Crystal, Symmetry, System, Theory, Calculated Eg^dir [eV], measured
PbHg2S2Se, P3m1, -, DFT-HSE06, 0.716, -
ScInN2, No. 166, -, DFT-HSE06, 3.788, -
BaCaHf2O6, No. 121, at 3 GPa, DFT-PBEsol, 4.165, -
cubic CaTiO3, Pm-3m, -, DFT-HSE06, 3.767, "CaTiO3 (orthorhombic perovskite, Pnma): smallest direct gap 3.5 eV (Gamma-Gamma, approximate)"